Relaxed structures from a DFT study of these cases:
- solid Fe(C12H13)(C5H5) (C12H13 has SMILES C1=CC(CCc2ccc[cH-]2)=CC1); molecular crystal, an ordered model of a disordered crystal
- gaseous Fe(C12H13)(C5H5) (C12H13 has SMILES C1=CC(CCc2ccc[cH-]2)=CC1); an ordered model of a disordered crystal

They can include metastable forms, forms that only their symmetry keeps from distorting, and reference structures, such as a clean host or a free molecule. Many lattices were held, and may come from another functional.

The crystal (Fe(C12H13)(C5H5)), relaxed in rev-vdW-DF2 with the lattice free:
{"group": "P2_1/c", "cell": {"a": 10.466, "b": 7.419, "c": 18.592, "beta": 118.45}, "sites": [["C", "4e", 0.0255, 0.5779, 0.7964], ["C", "4e", 0.029, 0.1682, 0.6555], ["C", "4e", 0.0807, 0.7086, 0.3982], ["C", "4e", 0.1143, 0.1556, 0.4814], ["C", "4e", 0.1694, 0.2367, 0.4315], ["C", "4e", 0.1694, 0.6442, 0.8201], ["C", "4e", 0.2025, 0.7226, 0.3829], ["C", "4e", 0.2222, 0.0326, 0.5366], ["C", "4e", 0.2405, 0.6955, 0.7088], ["C", "4e", 0.2655, 0.5859, 0.7851], ["C", "4e", 0.311, 0.1637, 0.456], ["C", "4e", 0.3122, 0.5299, 0.6126], ["C", "4e", 0.3424, 0.6386, 0.6775], ["C", "4e", 0.3435, 0.0371, 0.5208], ["C", "4e", 0.44, 0.1085, 0.825], ["C", "4e", 0.4472, 0.501, 0.6052], ["C", "4e", 0.4973, 0.6874, 0.7162], ["Fe", "4e", 0.1598, 0.5353, 0.9177], ["H", "4e", 0.0086, 0.1801, 0.4774], ["H", "4e", 0.0294, 0.5287, 0.2483], ["H", "4e", 0.0743, 0.6223, 0.4438], ["H", "4e", 0.1129, 0.1669, 0.8822], ["H", "4e", 0.1271, 0.6774, 0.6608], ["H", "4e", 0.1335, 0.1449, 0.6576], ["H", "4e", 0.2076, 0.0317, 0.0719], ["H", "4e", 0.2139, 0.5531, 0.0817], ["H", "4e", 0.246, 0.0578, 0.2679], ["H", "4e", 0.2556, 0.6596, 0.2248], ["H", "4e", 0.3045, 0.6488, 0.4147], ["H", "4e", 0.3267, 0.1199, 0.8113], ["H", "4e", 0.3791, 0.1963, 0.4282], ["H", "4e", 0.3807, 0.5975, 0.832], ["H", "4e", 0.4339, 0.5467, 0.5452], ["H", "4e", 0.4411, 0.5445, 0.0519], ["H", "4e", 0.4482, 0.2245, 0.2305], ["H", "4e", 0.4755, 0.1439, 0.1086]]}

A free molecule (17 C, 1 Fe and 18 H atoms), relaxed in rev-vdW-DF2:
36
pbc="F F F"
H 0.448 -2.061 -3.17
H 1.626 -4.393 -3.606
H 4.002 -2.093 -0.654
H 4.111 -3.846 -2.713
H 3.178 -4.562 -1.401
H 1.574 0.388 -2.075
H 2.58 0.147 -0.636
H -0.342 -0.796 -0.932
H 0.663 -0.999 0.512
H -1.352 0.055 3.649
H -2.477 2.52 3.739
H -2.184 -1.164 1.373
H -4.008 2.825 1.521
H -3.83 0.547 0.06
H 0.058 3.72 2.156
H -1.474 4.026 -0.063
H 1.167 1.244 2.07
H -1.307 1.738 -1.514
C 1.367 -2.418 -2.702
C 1.964 -3.61 -2.93
C 3.228 -2.387 -1.362
C 2.15 -1.646 -1.725
C 3.207 -3.698 -2.092
C 1.757 -0.293 -1.223
C 0.479 -0.338 -0.353
C -2.038 0.472 2.914
C -2.632 1.775 2.962
C -2.479 -0.173 1.712
C -3.441 1.936 1.79
C -3.347 0.732 1.018
C -0.067 2.99 1.359
C -0.876 3.152 0.186
C 0.519 1.683 1.312
C -0.787 1.944 -0.579
C 0.071 1.023 0.116
Fe -1.507 1.559 1.279

A free molecule (17 C, 1 Fe and 18 H atoms), relaxed in rev-vdW-DF2:
36
pbc="F F F"
H 2.831 3.044 0.301
H 3.821 3.864 2.62
H 0.134 1.523 3.365
H 1.631 3.613 4.18
H 2.593 2.14 4.295
H 1.049 0.799 -0.189
H 0.085 2.265 -0.285
H -0.542 -0.081 1.609
H -1.533 1.362 1.378
H -1.208 -4.251 -2.241
H -0.113 -2.453 -3.952
H -0.255 -3.731 0.244
H 1.517 -0.823 -2.525
H 1.432 -1.618 0.072
H -3.661 -2.31 -1.6
H -2.652 -0.56 -3.413
H -2.634 -1.674 0.83
H -1.015 1.149 -2.106
C 2.414 2.847 1.29
C 2.922 3.268 2.469
C 0.961 2.02 2.86
C 1.189 2.066 1.522
C 2.039 2.778 3.579
C 0.392 1.459 0.409
C -0.839 0.673 0.859
C -0.493 -3.474 -1.981
C 0.086 -2.524 -2.884
C 0.01 -3.198 -0.667
C 0.946 -1.661 -2.129
C 0.9 -2.078 -0.758
C -2.988 -1.483 -1.386
C -2.455 -0.56 -2.343
C -2.445 -1.146 -0.104
C -1.589 0.346 -1.647
C -1.574 -0.013 -0.255
Fe -0.958 -1.574 -1.417
